formula & case & functional & remark & absolute IR intensity A per cell (E-field perpendicular to the surface) [km/mol] \\
\hline
amorphous SiO2 with 4.1 OH per nm² & band of the antisymmetric deformation of CH3 bonded to O (4 modes per cell) at the reacting site after the step O-H* + Si(nPr)(OMe)3 → O-Si(nPr)(OMe)2* + MeOH, 1.5 nm² cell & rev-vdW-DF2 & not checked against measurements; one small patch, and a learned potential made the glass; the product may have lower forms & 4.5 \\